| formula | symmetry | functional | result |
|---|---|---|---|
| CeNiP | P63/mmc | DFT (r2SCAN) | logarithmic derivative of the magnetic moment with respect to volume 1.64; inverse volume compressibility 107 GPa |
| KV3O6(SeO3)2 | P63 | DFT (r2SCAN) | m*_DOS (electrons) 15 m_e; electron effective density of states (Nc) at 300 K 1.5e+21 per cm³; energy separation to the next conduction band 0.00 eV; hole effective mass 4.7 m_e; m*_DOS,h 14 m_e; effective DOS Nv (T = 300 K) 1.3e+21 per cm³ |